At the r2SCAN-L level, βII-lithium orthovanadate (element: V) shows a change of ⁵¹V's mean shielding with volume of -5.13 ppm per % and a largest span of ⁵¹V's shielding of 36 ppm.